Ag3In2GaSe6 [C2], neutral In-on-Ag antisite (site 1 of 4), 24-atom cell, from the pure elements; PBEsol; E_form: 0.73 eV
Cd3ZnSe4 [Amm2], neutral Se vacancy (next to 2 Cd and 2 Zn), 32-atom cell, from the pure elements; PET-OMat-S (machine-learned potential); E_form: 2.72 eV
Ta2W4CN5 [P3m1], neutral W vacancy (site 1 of 4), 48-atom cell, from the pure elements; HSE06 (remark: doubtful: it includes the strain energy of another functional's geometry); E_form: 1.03 eV
CaMg2PAs [P3m1], neutral P-on-As antisite, 45-atom cell, from the pure elements; PBEsol; E_form: -0.08 eV
orthorhombic Zn3CdCsAs3 [Pmm2, #25], neutral zinc self-interstitial, pure-element reservoirs, 32-atom supercell; r2SCAN; E_form: 2.09 eV
rhombohedral SnGe3 [R3m, #160], neutral tin-on-germanium antisite (site 6 of 6), 32-atom simulation cell, Ge-rich chemical potentials; PBEsol; E_form: 0.14 eV
trigonal Al2WTa5C4 [P-3m1, #164], neutral tantalum self-interstitial, pure-element reservoirs, 48-atom supercell; PBEsol (remark: doubtful: the cells may differ in a second way, such as a distortion that only some of them made, so their differences needn't come from the stated change); E_form: 2.76 eV
orthorhombic AlIrRuMo5 [Pmm2, #25], neutral iridium-on-ruthenium antisite, pure-element reservoirs, 32-atom supercell; LDA (remark: doubtful: it includes the strain energy of another functional's geometry); E_form: -0.19 eV
Hg7STe6 [I-4m2], neutral Hg-on-Te antisite (site 3 of 3), 28-atom cell, from the pure elements; r2SCAN; E_form: 1.81 eV
Ga2Al6As5Sb3 [Cm], neutral As vacancy (site 3 of 5), 48-atom cell, from the pure elements; MACE-MPA-0 (machine-learned potential); E_form: 3.11 eV
Sr2Pt6BP [R-3m], neutral P interstitial, 30-atom cell, from the pure elements; OFR2 (remark: doubtful: it includes the strain energy of another functional's geometry); E_form: 0.46 eV
In7P2As4Sb [P1], neutral As-on-P antisite (site 2 of 2), 42-atom cell, from the pure elements; N12 (remark: doubtful: it includes the strain energy of another functional's geometry); E_form: -0.10 eV
tetragonal PdK5O2Br [P4/mmm, #123], neutral potassium self-interstitial, pure-element reservoirs, 36-atom supercell; LDA (remark: doubtful: it includes the strain energy of another functional's geometry); E_form: 0.51 eV
Rh3PtGa2 [P2/m], neutral Rh vacancy (12-fold site), 24-atom cell, from the pure elements; HSE06 (remark: doubtful: it includes the strain energy of another functional's geometry); E_form: 1.58 eV
trigonal Sn5S6Se4 [P-3m1, #164], neutral selenium vacancy (site 2 of 2), pure-element reservoirs, 45-atom supercell; HSE06+D3(BJ) (remark: doubtful: it includes the strain energy of another functional's geometry); E_form: 1.69 eV
tetragonal CaBa3Se4 [P4/mmm, #123], neutral calcium vacancy, pure-element reservoirs, 32-atom supercell; r2SCAN; E_form: 6.77 eV
Nb3Ni [Pm-3n], neutral Ni vacancy, 32-atom cell, Ni-rich; SevenNet-l3i5 (machine-learned potential); E_form: 3.06 eV
tetragonal Ga3ZnAg4Ca2 [P-4m2, #115], neutral silver vacancy (site 3 of 3), pure-element reservoirs, 30-atom supercell; r2SCAN+D4; E_form: 0.56 eV
Ni2P2O7 [C2/m], neutral O vacancy (site 1 of 3), 33-atom cell, from the pure elements; r2SCAN (remark: not the ground state); E_form: 3.67 eV
rhombohedral Cr3WHf2 [R-3m, #166], neutral chromium vacancy, pure-element reservoirs, 24-atom supercell; MACE-MPA-0 (machine-learned potential); E_form: 2.65 eV
rhombohedral SiGe [R3, #146], neutral germanium-on-silicon antisite (next to 2 Ge and 2 Si), 32-atom simulation cell, Ge-rich chemical potentials; GAM (remark: doubtful: it includes the strain energy of another functional's geometry); E_form: 0.59 eV
orthorhombic Zn5Ir6Ge [Cmmm, #65], neutral zinc vacancy (site 3 of 3), pure-element reservoirs, 36-atom supercell; HSE06 (remark: doubtful: it includes the strain energy of another functional's geometry); E_form: 3.06 eV
YNbSn [P4/nmm], neutral Nb-on-Y antisite, 24-atom cell, from the pure elements; r2SCAN+D3(BJ)-ATM; E_form: 1.78 eV
tetragonal Hf5ScSi4 [P4/m, #83], neutral hafnium vacancy (6-fold site), pure-element reservoirs, 40-atom supercell; mBEEF (remark: doubtful: it includes the strain energy of another functional's geometry); E_form: 3.50 eV
tetragonal SnPd4Sr2Sb3 [P-4m2, #115], neutral palladium vacancy (site 1 of 3), pure-element reservoirs, 30-atom supercell; r2SCAN+SOC (remark: doubtful: it includes the strain energy of another functional's geometry); E_form: 1.13 eV
orthorhombic NbBi3O7 [C222_1, #20], neutral bismuth-on-niobium antisite, pure-element reservoirs, 44-atom supercell; rMS-RPBEl (remark: doubtful: it includes the strain energy of another functional's geometry); E_form: 7.28 eV
trigonal Ag3LaSb2 [P-3m1, #164], neutral antimony-on-silver antisite (6-fold site), pure-element reservoirs, 36-atom supercell; PBEsol; E_form: 1.38 eV
rhombohedral ZnCdTe2 [R3m, #160], neutral tellurium vacancy (site 5 of 8), pure-element reservoirs, 48-atom supercell; MS0 (remark: doubtful: it includes the strain energy of another functional's geometry); E_form: 2.33 eV
NaBaScSi2O7 [P21/m], neutral O vacancy (site 2 of 5), 24-atom cell, from the pure elements; HSE06; E_form: 5.95 eV
tetragonal Rh5Ir4 [I4/mmm, #139], neutral oxygen at an interstitial site, 27-atom simulation cell, Rh-rich chemical potentials; HSE06 (remark: doubtful: it includes the strain energy of another functional's geometry); E_form: 3.39 eV
rhombohedral AlIn3Zn2O8 [R-3m, #166], neutral aluminum-on-zinc antisite, pure-element reservoirs, 28-atom supercell; PBEsol; E_form: -1.80 eV
orthorhombic NiV12Si3 [Pmmm, #47], neutral silicon vacancy (site 2 of 2), pure-element reservoirs, 32-atom supercell; LDA (remark: doubtful: it includes the strain energy of another functional's geometry); E_form: 5.11 eV